Relaxed structures from a DFT study of an O vacancy near the interface of SiO2 on Si0.5Ge0.5(001) strained to Si

They can include metastable forms and reference structures, such as a clean host or a free molecule. Learned potentials proposed many of the starting structures, and made any amorphous part.

A reaction's end (FGe44H7O68Si89), relaxed in HSE06:
209
Lattice="10.8886 0 0 0 10.8886 0 0.5626 0.159 30.5215" pbc="T T T"
O 2.87 8.166 0.144
O 8.376 2.68 0.272
Si 4.423 4.155 0.648
Si 1.701 7.089 0.593
Si 3.94 9.326 0.632
Si 1.328 1.247 0.723
Si 7.29 1.548 0.778
Si 7.517 7.359 0.777
Si 9.157 9.115 0.755
Si 9.445 3.794 0.852
Si 2.817 5.408 1.872
Ge 5.63 8.24 1.946
Si 8.316 5.505 2.013
Ge 0.149 8.236 1.973
Si 2.81 10.875 2.014
Ge 5.729 2.801 2.07
Si 8.29 10.828 2.124
Ge 0.114 2.648 2.181
Ge 4.211 6.78 3.311
Ge 4.214 1.395 3.367
Si 1.544 4.1 3.395
Ge 9.717 6.804 3.438
Si 1.494 9.558 3.443
Si 7.024 4.172 3.487
Si 6.884 9.566 3.486
Ge 9.625 1.28 3.563
Si 2.881 8.186 4.749
Si 2.888 2.781 4.791
Ge 5.555 5.45 4.836
Si 8.307 8.208 4.795
Si 8.326 2.778 4.861
Ge 0.179 5.407 4.854
Ge 0.147 10.822 4.933
Ge 5.534 10.909 4.873
Ge 1.549 1.4 6.226
Ge 6.964 1.408 6.249
Si 4.188 4.104 6.239
Ge 1.573 6.828 6.218
Ge 6.974 6.841 6.224
Si 4.156 9.525 6.22
Si 9.667 4.082 6.259
Si 9.606 9.502 6.273
Ge 5.582 2.793 7.649
Si 8.301 5.424 7.614
Ge 0.147 8.185 7.633
Ge 5.576 8.231 7.634
Si 2.84 10.869 7.623
Si 8.287 10.881 7.647
Ge 0.159 2.759 7.667
Si 2.867 5.437 7.65
Ge 4.177 1.381 9.006
Si 6.981 4.115 9.049
Ge 9.644 6.788 9.023
Si 1.507 9.546 9.035
Ge 9.63 1.369 9.066
Si 1.54 4.099 9.059
Ge 4.201 6.832 9.062
Si 6.944 9.567 9.055
Si 2.882 2.76 10.441
Ge 11.02 5.408 10.45
Si 2.846 8.238 10.447
Si 8.297 8.187 10.389
Ge 5.547 10.922 10.441
Si 8.293 2.778 10.463
Ge 5.603 5.437 10.464
Ge 11.021 10.856 10.466
Ge 1.559 1.364 11.846
Ge 1.529 6.808 11.836
Si 9.59 9.501 11.809
Si 4.152 9.615 11.845
Ge 6.907 1.429 11.874
Si 4.217 4.09 11.853
Si 9.636 4.096 11.873
Ge 7.007 6.831 11.864
Ge 11.047 2.743 13.218
Si 2.903 5.434 13.226
Ge 10.951 8.146 13.208
Ge 5.58 8.286 13.158
Si 8.217 10.826 13.163
Si 8.321 5.429 13.303
Si 2.86 10.914 13.342
Ge 5.548 2.818 13.37
Ge 9.601 1.281 14.485
Si 1.568 4.082 14.592
Ge 4.256 6.896 14.569
Si 1.449 9.462 14.571
Si 6.896 9.566 14.647
Ge 4.161 1.445 14.845
Si 6.985 4.166 14.763
Ge 9.629 6.811 14.758
Si 10.918 10.754 15.848
Si 8.361 2.669 15.957
Ge 11.141 5.393 16.04
Si 2.795 8.154 15.967
Ge 5.754 5.763 16.102
Si 8.225 8.256 16.061
Si 2.984 3.078 16.203
Ge 5.61 10.902 16.169
O 1.052 0.869 16.634
Si 10.075 3.63 17.211
Si 4.043 4.801 17.326
Si 1.99 6.412 17.322
Si 3.972 9.604 17.346
Si 9.431 9.752 17.324
Si 7.31 1.172 17.424
Si 0.794 2.032 17.728
O 2.283 2.682 17.682
Ge 6.922 7.198 17.76
O 8.415 10.927 17.93
H 3.048 10.55 18.029
O 4.921 4.109 18.545
O 10.15 8.866 18.52
O 6.703 2.077 18.645
H 9.626 4.042 18.553
O 1.222 6.965 18.726
Si 5.316 8.558 18.891
O 11.221 1.318 19.099
Si 6.198 3.478 19.302
Si 10.717 7.58 19.337
O 7.468 4.504 19.378
O 9.608 6.386 19.393
Si 8.017 6.028 19.614
O 5.928 9.828 19.749
F 2.73 5.107 19.849
H 2.143 5.831 19.805
O 4.697 7.529 20.02
Si 10.902 1.23 20.672
O 5.705 3.165 20.793
O 11.111 8.1 20.816
O 9.306 1.114 20.998
O 7.798 6.328 21.209
Si 5.62 10.38 21.245
O 0.691 10.738 21.203
O 4.67 0.788 21.284
O 0.599 2.562 21.341
O 3.19 2.899 21.634
Si 4.542 7.639 21.635
Si 4.687 2.345 21.729
Si 10.946 9.372 21.802
O 7.031 10.805 21.887
O 3.042 7.16 22.009
O 4.858 9.183 22.04
O 9.357 9.608 22.035
Si 8.598 0.148 22.104
Si 1.735 3.269 22.233
O 1.501 4.891 22.189
O 5.575 6.699 22.433
Si 7.066 6.126 22.646
Si 2.368 6.023 22.948
O 7.02 4.569 23.104
O 5.282 2.523 23.224
O 0.787 9.082 23.2
O 8.808 0.799 23.559
O 1.535 2.678 23.719
O 3.565 5.216 23.666
O 7.771 6.964 23.843
Si 6.275 3.485 24.059
O 1.478 6.729 24.086
H 1.986 3.103 24.451
Si 0.708 8.092 24.467
O 7.317 2.542 24.846
O 10.075 7.728 24.783
Si 8.159 1.171 24.98
O 5.423 4.29 25.178
Si 4.015 5.068 25.198
Si 8.621 7.221 25.197
O 7.214 10.822 25.464
O 1.367 8.794 25.742
O 2.826 4.184 25.865
O 4.159 6.525 25.858
O 9.386 1.44 25.995
O 8.742 5.823 26.02
O 7.983 8.376 26.148
O 5.467 8.832 26.24
Si 6.912 9.559 26.438
H 2.922 10.65 26.457
O 0.812 2.69 26.693
Si 4.583 7.654 26.933
Si 2.187 9.481 26.949
Si 10.198 2.235 27.134
Si 2.087 3.561 27.158
O 9.392 3.61 27.467
Si 9.004 5.189 27.486
O 3.25 8.368 27.511
O 3.166 2.617 27.894
O 5.323 4.178 27.944
O 6.943 10.169 27.946
O 1.667 4.775 28.122
O 5.442 6.861 28.067
O 1.139 9.964 28.087
O 10.227 6.027 28.174
O 5.439 1.475 28.27
O 7.643 5.364 28.334
O 10.371 1.18 28.359
Si 4.623 2.839 28.549
Si 6.063 5.467 28.619
Si 6.192 0.24 29.012
Si 0.608 5.54 29.065
Si 11.046 10.776 29.081
O 9.942 9.756 29.7
O 1.421 6.73 29.795
O 5.113 10.236 29.83
H 7.789 7.275 29.869
O 7.271 0.914 29.998
O 4.474 3.144 30.131
O 10.909 4.494 30.133
O 5.804 5.389 30.223
H 2.501 2.298 30.264
O 0.96 0.368 30.391

A reaction's end (FGe44H7O68Si89), relaxed in HSE06:
209
Lattice="10.8886 0 0 0 10.8886 0 0.5626 0.159 30.5215" pbc="T T T"
O 2.861 8.163 0.163
O 8.365 2.679 0.279
Si 4.395 4.16 0.638
Si 1.693 7.086 0.608
Si 1.315 1.236 0.72
Si 3.927 9.326 0.653
Si 7.274 1.55 0.781
Si 7.501 7.361 0.785
Si 9.14 9.117 0.761
Si 9.436 3.791 0.86
Si 2.804 5.407 1.887
Si 8.302 5.504 2.016
Ge 0.133 8.236 1.978
Ge 5.618 8.238 1.963
Si 2.794 10.875 2.026
Ge 5.706 2.804 2.062
Si 8.272 10.829 2.131
Ge 0.102 2.637 2.186
Ge 4.199 6.778 3.327
Ge 4.202 1.396 3.373
Si 1.53 4.093 3.405
Ge 9.701 6.802 3.443
Si 7.006 4.17 3.485
Si 1.478 9.557 3.45
Si 6.873 9.566 3.5
Ge 9.611 1.276 3.573
Si 2.879 2.779 4.803
Ge 5.547 5.445 4.848
Si 2.867 8.188 4.759
Si 8.297 8.205 4.807
Si 8.309 2.779 4.865
Ge 0.163 5.406 4.859
Ge 0.135 10.819 4.944
Ge 5.521 10.912 4.882
Ge 1.539 1.397 6.238
Ge 1.554 6.831 6.224
Ge 6.964 6.838 6.236
Si 4.142 9.527 6.231
Ge 6.952 1.41 6.259
Si 4.182 4.098 6.251
Si 9.651 4.083 6.266
Si 9.599 9.497 6.285
Si 2.853 5.439 7.646
Si 8.291 5.422 7.631
Ge 5.565 8.231 7.642
Si 2.831 10.87 7.641
Si 8.28 10.879 7.649
Ge 0.145 2.76 7.673
Ge 5.575 2.79 7.671
Ge 11.026 8.186 7.656
Ge 4.17 1.377 9.032
Ge 9.632 6.786 9.045
Ge 9.619 1.365 9.071
Si 1.533 4.104 9.057
Si 6.976 4.114 9.074
Ge 4.181 6.829 9.06
Si 1.499 9.55 9.059
Si 6.94 9.568 9.058
Si 2.872 2.776 10.45
Si 8.28 8.192 10.405
Si 8.292 2.763 10.483
Ge 5.577 5.44 10.468
Ge 11.019 5.401 10.46
Si 2.845 8.235 10.46
Ge 5.553 10.913 10.458
Ge 11.013 10.871 10.486
Ge 1.526 6.804 11.846
Si 9.576 9.512 11.818
Ge 1.552 1.395 11.861
Ge 6.9 1.423 11.905
Si 4.21 4.091 11.876
Si 9.653 4.072 11.884
Ge 6.963 6.841 11.866
Si 4.171 9.595 11.861
Si 8.275 5.397 13.24
Ge 10.942 8.151 13.197
Ge 5.569 8.276 13.235
Si 8.212 10.823 13.201
Ge 11.066 2.757 13.291
Si 2.904 5.444 13.251
Si 2.889 10.942 13.307
Ge 5.534 2.814 13.401
Ge 9.587 1.286 14.53
Si 1.469 9.512 14.494
Si 1.597 4.13 14.666
Ge 9.551 6.788 14.652
Ge 4.221 6.885 14.65
Si 6.895 9.579 14.716
Si 6.983 4.172 14.769
Ge 4.153 1.43 14.885
Si 10.959 10.742 15.824
Si 2.763 8.254 15.942
Si 8.322 2.661 16.007
Ge 11.011 5.429 15.975
Si 8.237 8.191 16.049
Ge 5.764 5.756 16.145
Si 2.992 3.054 16.285
Ge 5.624 10.933 16.264
O 1.065 0.878 16.624
Si 10.061 3.644 17.192
Si 1.657 6.668 17.23
Si 9.52 9.639 17.273
H 2.731 5.668 17.379
Si 3.983 9.596 17.394
Si 7.432 1.095 17.532
Si 4.549 4.313 17.457
Si 0.754 2.029 17.72
O 2.233 2.706 17.739
Ge 6.972 7.147 17.802
O 8.505 10.794 17.819
O 5.728 3.326 18.006
H 3.083 10.524 18.132
H 9.702 4.091 18.546
O 10.095 8.875 18.6
O 1.156 7.112 18.72
F 4.003 4.89 18.851
Si 5.368 8.533 18.904
O 7.319 1.765 19.032
O 11.143 1.28 19.058
Si 6.633 3.197 19.34
Si 10.7 7.629 19.437
O 7.692 4.415 19.507
O 9.639 6.4 19.518
Si 8.068 5.992 19.685
O 5.982 9.828 19.727
O 4.774 7.535 20.063
Si 10.907 1.278 20.65
O 5.736 3.171 20.662
O 11.116 8.162 20.901
O 9.337 1.212 21.065
O 4.683 0.816 21.186
O 0.654 2.643 21.191
O 7.747 6.356 21.243
Si 5.659 10.422 21.204
O 0.707 10.81 21.227
O 3.237 2.971 21.483
Si 4.712 2.374 21.619
Si 4.576 7.702 21.663
Si 10.954 9.457 21.85
O 1.598 4.993 21.92
O 7.043 10.895 21.864
O 3.058 7.291 22.017
O 4.916 9.245 22.041
Si 8.604 0.228 22.128
Si 1.784 3.374 22.068
O 9.362 9.69 22.063
O 5.552 6.743 22.513
Si 7.039 6.15 22.688
Si 2.336 6.102 22.835
O 5.272 2.555 23.126
O 6.997 4.586 23.119
O 0.774 9.192 23.265
O 8.773 0.858 23.595
O 1.545 2.844 23.57
O 3.474 5.27 23.627
O 1.343 6.731 23.934
O 7.76 6.974 23.88
Si 6.217 3.498 24.038
H 1.979 3.265 24.316
Si 0.677 8.107 24.451
O 10.043 7.793 24.804
O 7.219 2.547 24.867
Si 8.095 1.197 25.008
O 5.324 4.298 25.125
Si 3.933 5.105 25.152
Si 8.609 7.245 25.228
O 7.171 10.826 25.472
O 2.747 4.218 25.822
O 4.098 6.546 25.843
O 1.403 8.684 25.753
O 9.309 1.473 26.036
O 8.755 5.845 26.043
O 7.954 8.385 26.183
O 5.437 8.833 26.233
Si 6.875 9.564 26.449
H 2.871 10.626 26.43
O 0.777 2.684 26.674
Si 4.555 7.655 26.929
Si 2.164 9.451 26.949
Si 2.049 3.569 27.125
Si 10.168 2.247 27.153
O 9.39 3.633 27.502
Si 8.999 5.211 27.512
O 3.246 8.379 27.549
O 3.152 2.64 27.844
O 5.329 4.17 27.929
O 5.424 6.849 28.043
O 6.904 10.172 27.957
O 1.632 4.77 28.108
O 1.092 9.944 28.061
O 10.212 6.05 28.213
O 5.401 1.474 28.281
O 7.63 5.38 28.346
O 10.36 1.184 28.367
Si 4.596 2.849 28.532
Si 6.047 5.466 28.612
Si 6.163 0.247 29.024
Si 0.6 5.538 29.077
Si 11.029 10.768 29.076
O 9.921 9.761 29.707
O 1.43 6.718 29.804
H 7.763 7.283 29.878
O 5.096 10.243 29.854
O 7.252 0.925 29.997
O 4.428 3.168 30.11
O 10.909 4.489 30.147
O 5.775 5.396 30.214
H 2.485 2.292 30.263
O 0.969 0.346 30.376
